Computed values

hybrid DFT (HSE06) run on Hf2MgO5 [Cmcm] finished: computed electronic band gap = 6.46 eV
DFT (r2SCAN) run on Ir2Co11 [R-3m] finished: computed electronic band gap = 0.00 eV
DFT (r2SCAN) run on Ti6Ta3Au4C6H [R3m] finished: formation energy per atom = -0.74 eV/atom
DFT (r2SCAN) run on Sc2Ge3Te [Cmcm] finished: mean atomic volume = 20.3 Å^3/atom
DD-RSH-CAM with spin-orbit coupling run on Li4Ca4Sb3As [Pmn21] finished: computed DD-RSH-CAM direct–fundamental gap difference Eg,dir − Eg = 0.00 eV
r2SCAN+rVV10 run on Hf3CoCu5 [P-62m], face: (0 0 1) finished: surface energy weighted by Wulff facet area fractions = 2.20 J/m^2, flatness of the equilibrium crystal shape = 1.07, elongation of the equilibrium morphology = 1, E_form (5 nm NP) = 0.152 eV/atom, relative area of the {0001} form in the equilibrium morphology = 6 %
hybrid DFT (HSE06) run on Bi2SF4 [P-3m1] finished: computed electronic band gap = 2.86 eV
r2SCAN+rVV10 run on Cu3NaS2 [I-42d] finished: density = 4.61 g/cm³, energy relative to competing phases = 50 meV per atom, cohesive energy of the solid = 3.77 eV/atom